First-principles data

orthorhombic ScFeAl (space group Amm2) by GGA-PBEsol → density of electronic states g(E) within roughly 0.4 eV on either side of the Fermi level 0.825 states/eV per atom, spin polarization around the Fermi energy -13.45 %, largest local spin magnetic moment μ_spin 1.717 μB